First-principles data

According to SevenNet-0 (machine-learned potential), the point defect Zn_Ni in NiZr3 in #63 (site fraction 1/6) has a substitution energy E_sub of 0.60 eV.